DFT results

Within PBEsol+DMFT, RhPt2Cu [Pmmm] (fixed CoPt2Cu cell) is found to have a maximum PM-phase persistent d-shell moment of 0.211 μB, a largest equal-time local magnetic moment of any d shell of 1.253 μB and an effective mass enhancement of 1.113.
Within PBEsol+DMFT, LiVCoAl [F-43m] (+2.4% biaxial strain in the (001) plane) is found to have a maximum PM-phase persistent d-shell moment of 0.078 μB and a largest equal-time local magnetic moment of any d shell of 1.955 μB.
TiIn [P4/mmm] was studied in PBEsol+DMFT, where its maximum PM-phase persistent d-shell moment equals 0.400 μB, its largest equal-time local magnetic moment of any d shell equals 1.690 μB and its effective mass enhancement equals 1.430.
IrRh [R-3m] was studied in PBEsol+DMFT, where its maximum PM-phase persistent d-shell moment equals 0.105 μB, its largest equal-time local magnetic moment of any d shell equals 1.294 μB and its effective mass enhancement equals 1.101.
CaYCo2Ge2 [C2/m] was studied in PBEsol+DMFT, where its maximum PM-phase persistent d-shell moment equals 0.236 μB, its largest equal-time local magnetic moment of any d shell equals 1.436 μB and its effective mass enhancement equals 1.346.
Within PBEsol+DMFT, Ni2Ag3 [R-3m] is found to have a maximum PM-phase persistent d-shell moment of 0.474 μB, a largest equal-time local magnetic moment of any d shell of 1.018 μB and an effective mass enhancement of 3.072.
Within PBEsol+DMFT, WCo2Ni [P4/mmm] is found to have a maximum PM-phase persistent d-shell moment of 0.066 μB, a largest equal-time local magnetic moment of any d shell of 1.449 μB and an effective mass enhancement of 1.252.
Within PBEsol+DMFT, VCoSb [F-43m] (at 2.5 GPa) is found to have a maximum PM-phase persistent d-shell moment of 1.121 μB, a largest equal-time local magnetic moment of any d shell of 2.171 μB and an effective mass enhancement of 1.891.
TiIn3 [I4/mmm] was studied in PBEsol+DMFT, where its maximum PM-phase persistent d-shell moment equals 0.247 μB, its largest equal-time local magnetic moment of any d shell equals 1.723 μB and its effective mass enhancement equals 1.230.
Within PBEsol+DMFT, Co2NiAl [P4/mmm] ([110] axis strained by -3%, remaining dimensions unchanged) is found to have a maximum PM-phase persistent d-shell moment of 0.763 μB, a largest equal-time local magnetic moment of any d shell of 1.557 μB and an effective mass enhancement of 2.159.
Within PBEsol+DMFT, Ca2VO3 [C2/m] is found to have a maximum PM-phase persistent d-shell moment of 2.896 μB and a largest equal-time local magnetic moment of any d shell of 2.981 μB.
TiCoPtAl [F222] was studied in PBEsol+DMFT, where its maximum PM-phase persistent d-shell moment equals 0.285 μB, its largest equal-time local magnetic moment of any d shell equals 1.578 μB and its effective mass enhancement equals 1.358.
LaCo2Si2 [Fmmm] was studied in PBEsol+DMFT, where its maximum PM-phase persistent d-shell moment equals 0.192 μB, its largest equal-time local magnetic moment of any d shell equals 1.396 μB and its effective mass enhancement equals 1.279.
Within PBEsol+DMFT, B2 FeSi is found to have a maximum PM-phase persistent d-shell moment of 0.119 μB, a largest equal-time local magnetic moment of any d shell of 1.553 μB and an effective mass enhancement of 1.303.
BaLaRu2Ge2 [P4mm] was studied in PBEsol+DMFT, where its maximum PM-phase persistent d-shell moment equals 0.065 μB, its largest equal-time local magnetic moment of any d shell equals 1.463 μB and its effective mass enhancement equals 1.048.
TiPtSe3Te [P3m1] was studied in PBEsol+DMFT, where its maximum PM-phase persistent d-shell moment equals 0.166 μB, its largest equal-time local magnetic moment of any d shell equals 1.473 μB and its effective mass enhancement equals 1.146.
Within PBEsol+DMFT, Cu2VTe2S2 [Cmm2] is found to have a maximum PM-phase persistent d-shell moment of 0.079 μB, a largest equal-time local magnetic moment of any d shell of 1.798 μB and an effective mass enhancement of 1.026.
IrRhZnAl [F-43m] (-2.4% biaxial strain parallel to (110)) was studied in PBEsol+DMFT, where its maximum PM-phase persistent d-shell moment equals 0.000 μB, its largest equal-time local magnetic moment of any d shell equals 1.093 μB and its effective mass enhancement equals 1.041.
PdV2O6 [C2/m] was studied in PBEsol+DMFT, where its maximum PM-phase persistent d-shell moment equals 0.014 μB and its largest equal-time local magnetic moment of any d shell equals 1.448 μB.
Within PBEsol+DMFT, Sn4TiS4Se6 [P3m1] (+0.75% biaxial strain parallel to (0001)) is found to have a maximum PM-phase persistent d-shell moment of 0.000 μB and a largest equal-time local magnetic moment of any d shell of 1.423 μB.
CsNaCrCl6 [P312] was studied in PBEsol+DMFT, where its maximum PM-phase persistent d-shell moment equals 2.220 μB and its largest equal-time local magnetic moment of any d shell equals 2.576 μB.
NbW [Cmmm] was studied in PBEsol+DMFT, where its maximum PM-phase persistent d-shell moment equals 0.059 μB, its largest equal-time local magnetic moment of any d shell equals 1.711 μB and its effective mass enhancement equals 1.047.
CoNi3 [R-3m] (+1.6% biaxial strain in the (0001) plane) was studied in PBEsol+DMFT, where its maximum PM-phase persistent d-shell moment equals 1.072 μB, its largest equal-time local magnetic moment of any d shell equals 1.704 μB and its effective mass enhancement equals 2.469.
CoRh7 [Fm-3m] was studied in PBEsol+DMFT (remark: not the ground state), where its maximum PM-phase persistent d-shell moment equals 1.052 μB, its largest equal-time local magnetic moment of any d shell equals 1.749 μB and its effective mass enhancement equals 1.554.
CrMoPd8 [P4/m] was studied in PBEsol+DMFT (remark: not the ground state), where its maximum PM-phase persistent d-shell moment equals 4.256 μB and its largest equal-time local magnetic moment of any d shell equals 4.357 μB.
NbMo2CrO6 [R3] (fixed VMo2CrO6 cell) was studied in PBEsol+DMFT, where its maximum PM-phase persistent d-shell moment equals 0.525 μB, its largest equal-time local magnetic moment of any d shell equals 1.913 μB and its effective mass enhancement equals 1.387.
LaCrO4 [I4_1/a] was studied in PBEsol+DMFT, where its maximum PM-phase persistent d-shell moment equals 0.917 μB, its largest equal-time local magnetic moment of any d shell equals 1.784 μB and its effective mass enhancement equals 2.147.
Ti6O [P-31m] was studied in PBEsol+DMFT, where its maximum PM-phase persistent d-shell moment equals 0.139 μB, its largest equal-time local magnetic moment of any d shell equals 1.648 μB and its effective mass enhancement equals 1.248.
NbSiP [P4/nmm] was studied in PBEsol+DMFT, where its maximum PM-phase persistent d-shell moment equals 0.000 μB, its largest equal-time local magnetic moment of any d shell equals 1.696 μB and its effective mass enhancement equals 1.045.
SrTi2Pt2 [I4/mmm] was studied in PBEsol+DMFT, where its maximum PM-phase persistent d-shell moment equals 0.135 μB, its largest equal-time local magnetic moment of any d shell equals 1.651 μB and its effective mass enhancement equals 1.151.
Within PBEsol+DMFT, BaNi2Cd [R-3m] is found to have a maximum PM-phase persistent d-shell moment of 0.092 μB, a largest equal-time local magnetic moment of any d shell of 0.907 μB and an effective mass enhancement of 1.391.
PdAu2In [I-4m2] was studied in PBEsol+DMFT, where its maximum PM-phase persistent d-shell moment equals 0.009 μB, its largest equal-time local magnetic moment of any d shell equals 0.644 μB and its effective mass enhancement equals 1.010.